Calculated properties

HfO2 (space group Pca21), Ti on Hf's site next to Zr on Hf's site, charge +1, spin 1/2, about C1 symmetry, nucleus: Hf with 7 O at 2.03 to 2.26 Å, 2.26 Å from the atom with the most spin; HSE06 (remark: hardly checked against measurements for such a metal; a lower, rearranged state exists; the electron may be partly the host's own; the isotropic part lacks core polarization); isotropic hyperfine coupling constant of ¹⁷⁷Hf -9.46 MHz; dipolar ¹⁷⁷Hf hyperfine coupling constant T (A∥ = a_iso + 2T) 0.29 MHz